DFT results

Formula, Case, Method, Remark, Result
borophosphosilicate glass with three B and two P to 14 Si (modelled as Si28B6P4O75), "reaction B-O + HBr → B-Br + H-O of one molecule with one B-O bond, at one 1.38 Å bond picked for a low transition state, with the attacked B bonded to 3 O, and the leaving O to 1 B and 1 Si at an angle of 127° to the bond, at the transition state", r2SCAN+rVV10, the glass is a bond-switching model, partial-Hessian imaginary frequency (remaining host atoms fixed) 295 cm⁻¹; internuclear distance r between the attacked boron and the leaving oxygen 1.55 Å; B(attacked)–Br(molecule) distance 2.51 Å; distance of the transferred hydrogen atom from the molecule's bromine atom 1.90 Å; distance between the leaving O and the transferred H 1.08 Å
WO3 in the amorphous state, "reaction W-O + H2S → W-SH + H-O of one molecule with one W-O bond, at one 1.7 Å bond picked for a low product, with the attacked W bonded to 4 O, and the leaving O to 1 W, at the transition state", r2SCAN+rVV10, "a learned potential made the glass; its cells are open ones, with large voids; the attacked bond doesn't fully break", partial-Hessian imaginary frequency (remaining host atoms fixed) 1187 cm⁻¹; internuclear distance r between the attacked tungsten and the leaving oxygen 1.79 Å; W(attacked)–S(molecule) distance 2.63 Å; distance of the transferred hydrogen atom from the molecule's sulfur atom 1.61 Å; distance between the leaving O and the transferred H 1.27 Å